DFT results

According to HSE06, the N interstitial in cuprite Cu2O (remark: this charge state isn't settled) has a distance from the N atom to its nearest neighbour, Cu (charge +1) of 1.90 Å, a distance from the N atom to its nearest neighbour, Cu (charge 0) of 1.90 Å, a distance from the N atom to its nearest neighbour, Cu (charge -1) of 1.87 Å and a distance from the N atom to its nearest neighbour, Cu (charge -2) of 1.83 Å.